{"compound": "HfO2 (monoclinic, (001) orientation) on SiO2 (amorphous)", "system": "interstitial H (charge +1; 0.2 Å into the monoclinic HfO2 from the interface; nearest its centre are H at 0.0 Å, O at 1.0 Å and O at 1.9 Å) in a stack", "method": "PBEsol on HSE06 geometries", "remark": "atoms' shifts narrowly missed their lab check; one small model of the interface", "defect-induced Hf 4f core-level binding-energy shift without final-state effects, for an individual atom 2.9 Å from the defect centre [eV]": 0.33, "defect-induced initial-state O 1s binding-energy shift averaged over 2 atoms 3.0 Å from the defect center [eV]": 0.27, "defect-induced O 1s core-level binding-energy shift without final-state effects, for an individual atom 3.1 Å from the defect centre [eV]": 0.33, "defect-induced Hf 4f core-level binding-energy shift without final-state effects, for an individual atom 3.2 Å from the defect centre [eV]": 0.37, "defect-induced O 1s core-level binding-energy shift without final-state effects, for an individual atom 3.2 Å from the defect centre [eV]": 0.25, "defect-induced Si 2p core-level binding-energy shift without final-state effects, for an individual atom 3.4 Å from the defect centre [eV]": 0.28}